When a neutral Ag_Cu center in GdAgCu4 in F-43m, #216 (24-atom cell) is calculated with GGA-PBEsol, the mean outward shift of the defect site's first shell of neighbours is 0.062 Å and the largest shift of a host atom is 0.071 Å.

When a neutral v_N center (next to 3 Hf and 3 Y) in Y2HfN3 in P-3m1, #164 (24-atom cell) is calculated with r²SCAN, the mean outward shift of the defect site's first shell of neighbours is 0.059 Å and the largest shift of a host atom is 0.076 Å.

When a neutral v_Pt center (site 3 of 5) in TiPt12In3 in P4/mmm, #123 (32-atom cell) is calculated with r²SCAN, the mean outward shift of the defect site's first shell of neighbours is -0.013 Å and the largest shift of a host atom is 0.030 Å.

When a neutral v_Fe center (14-fold site) in Fe12B5Si in Immm, #71 (36-atom cell) is calculated with r²SCAN (remark: doubtful: the cells may differ in a second way, such as a distortion that only some of them made, so their differences needn't come from the stated change), the mean outward shift of the defect site's first shell of neighbours is -0.052 Å and the largest shift of a host atom is 0.483 Å.

We ran r²SCAN on a neutral v_Mg center in Mg2Ga9Al in P4/mmm, #123 (24-atom cell) and found that its mean outward shift of the defect site's first shell of neighbours is -0.088 Å and its largest shift of a host atom is 0.175 Å.

When a neutral v_In center in Rh2ZnIn2 in P4/mbm, #127 (30-atom cell) is calculated with r²SCAN, the mean outward shift of the defect site's first shell of neighbours is -0.022 Å and the largest shift of a host atom is 0.255 Å.

We ran r²SCAN on a neutral In vacancy (11-fold site) in Co2In3 in P-3m1 (30-atom cell) and found that its mean outward shift of the defect site's first shell of neighbours is -0.172 Å.

When a neutral v_Y center in Ca3YPt4 in I4/mmm, #139 (32-atom cell) is calculated with r²SCAN, the mean outward shift of the defect site's first shell of neighbours is 0.263 Å and the largest shift of a host atom is 0.605 Å.

When a neutral Sn vacancy (next to 3 S and 3 Se) in Hf2Sn2S7Se in P3m1 (36-atom cell) is calculated with r²SCAN+D3(BJ), the mean outward shift of the defect site's first shell of neighbours is -0.221 Å and the largest shift of a host atom is 0.963 Å.

When a neutral v_F center (site 4 of 4) in gallium fluoride in Cmcm, #63 (24-atom cell) is calculated with HSE, the mean outward shift of the defect site's first shell of neighbours is -0.004 Å and the largest shift of a host atom is 0.223 Å.

We ran r²SCAN on a neutral v_N center (site 2 of 4) in GaAl5N4P2 in P3m1, #156 (36-atom cell) and found that its mean outward shift of the defect site's first shell of neighbours is 0.050 Å and its largest shift of a host atom is 0.176 Å.

When a neutral Ti-on-Hf antisite in HfTiN in C2/m (36-atom cell) is calculated with r²SCAN, the mean outward shift of the defect site's first shell of neighbours is -0.033 Å and the largest shift of a host atom is 0.036 Å.

When a neutral Se_Te center (site 2 of 3) in Zn6S2SeTe3 in Cm, #8 (36-atom cell) is calculated with r²SCAN, the mean outward shift of the defect site's first shell of neighbours is -0.131 Å and the largest shift of a host atom is 0.156 Å.

We ran r²SCAN on a neutral As_In center in In2Ga3As4Sb in I-4m2, #119 (30-atom cell) and found that its mean outward shift of the defect site's first shell of neighbours is -0.028 Å and its largest shift of a host atom is 0.127 Å.

When a neutral v_S center (6-fold site) in LiSbS2 in R-3, #148 (48-atom cell) is calculated with r²SCAN, the mean outward shift of the defect site's first shell of neighbours is 0.114 Å and the largest shift of a host atom is 0.542 Å.

When a neutral S-on-Te antisite (site 3 of 5) in MgCd5STe5 in P3m1 (36-atom cell) is calculated with r²SCAN, the mean outward shift of the defect site's first shell of neighbours is -0.227 Å and the largest shift of a host atom is 0.262 Å.

When a neutral v_Nb center in TaNbO5 in Cc, #9 (28-atom cell) is calculated with HSE, the mean outward shift of the defect site's first shell of neighbours is -0.183 Å and the largest shift of a host atom is 0.906 Å.

When a neutral Hf vacancy in Hf2ZnC in R-3m (28-atom cell) is calculated with r²SCAN, the mean outward shift of the defect site's first shell of neighbours is 0.124 Å and the largest shift of a host atom is 0.255 Å.

We ran r²SCAN on a neutral v_C center (next to 3 Nb and 3 Ta) in Ti2TaNbC2 in P3m1, #156 (48-atom cell) and found that its mean outward shift of the defect site's first shell of neighbours is 0.022 Å and its largest shift of a host atom is 0.053 Å.

We ran r²SCAN on a neutral Pd_Se center in PdBiSe in P2_13, #198 (24-atom cell) and found that its mean outward shift of the defect site's first shell of neighbours is -0.036 Å and its largest shift of a host atom is 0.350 Å.

We ran r²SCAN on a neutral v_Ag center (3-fold site) in Ag5Pb2O6 in P-31m, #162 (26-atom cell) and found that its mean outward shift of the defect site's first shell of neighbours is 0.082 Å and its largest shift of a host atom is 0.083 Å.

When a neutral v_Ge center (site 4 of 4) in La2FeGe4 in Amm2, #38 (35-atom cell) is calculated with GGA-PBEsol, the mean outward shift of the defect site's first shell of neighbours is -0.011 Å and the largest shift of a host atom is 0.114 Å.

We ran r²SCAN on a neutral Y_Bi center in YGeBi in Cmcm, #63 (30-atom cell) and found that its mean outward shift of the defect site's first shell of neighbours is 0.014 Å and its largest shift of a host atom is 0.327 Å.

When a neutral Ti_Ta center (next to 12 Co, 2 Ta and 2 Ti) in TiTa2NbCo8 in Pmm2, #25 (24-atom cell) is calculated with r²SCAN (remark: doubtful), the mean outward shift of the defect site's first shell of neighbours is -0.008 Å and the largest shift of a host atom is 0.018 Å.

When a neutral v_S center (site 7 of 7) in Pb3Bi2S6 in P-1, #2 (44-atom cell) is calculated with r²SCAN, the mean outward shift of the defect site's first shell of neighbours is -0.185 Å and the largest shift of a host atom is 0.404 Å.

When a neutral v_O center (site 2 of 2) in La2NiGaO6 in C2/m, #12 (40-atom cell) is calculated with GGA-PBEsol, the mean outward shift of the defect site's first shell of neighbours is -0.059 Å and the largest shift of a host atom is 0.336 Å.

We ran r²SCAN on a neutral Rh vacancy in Mg3WRh4 in I4/mmm (32-atom cell) and found that its mean outward shift of the defect site's first shell of neighbours is -0.026 Å and its largest shift of a host atom is 0.123 Å.

We ran r²SCAN on a neutral Ga vacancy (site 4 of 4) in InGa4AsSb4 in Cm (30-atom cell) and found that its mean outward shift of the defect site's first shell of neighbours is -0.219 Å and its largest shift of a host atom is 0.510 Å.

We ran r²SCAN on a neutral v_Ga center (site 3 of 4) in Ga6PAs5 in R3, #146 (24-atom cell) and found that its mean outward shift of the defect site's first shell of neighbours is -0.175 Å and its largest shift of a host atom is 0.206 Å.

We ran r²SCAN+D3(BJ) on a neutral v_Te center (site 1 of 3) in Hf2TaSe3Te3 in P3m1, #156 (36-atom cell) and found that its mean outward shift of the defect site's first shell of neighbours is -0.053 Å and its largest shift of a host atom is 0.080 Å.

We ran HSE on a neutral Zr_Hf center in HfZrGe2O8 in Pm, #6 (48-atom cell) and found that its mean outward shift of the defect site's first shell of neighbours is 0.008 Å and its largest shift of a host atom is 0.014 Å.

We ran r²SCAN on a neutral Al_Ga center (site 3 of 3) in In2Ga3AlSb6 in Pm, #6 (24-atom cell) and found that its mean outward shift of the defect site's first shell of neighbours is 0.007 Å and its largest shift of a host atom is 0.011 Å.